* monoclinic GaAlS₂F₂ (Pm): r2SCAN+rVV10 energy of mixing from GaSF and AlSF in the P3m1 structure 0.781 meV/atom